Computed values

At the optB86b-vdW level, SnAg2BeTe2Se2 in C2, no. 5 (remark: doubtful: it includes the strain energy of another functional's geometry) shows a ΔH_mix relative to BeAg2SnSe4 (I-4) and BeAg2SnTe4 (I-4) of 11.28 meV per atom.